Crystal; Space group; Theory; Formation energy [eV/atom]
ordered Al0.4Ga0.6P; R3m; MACE-MPA-0 (machine-learned potential); -0.51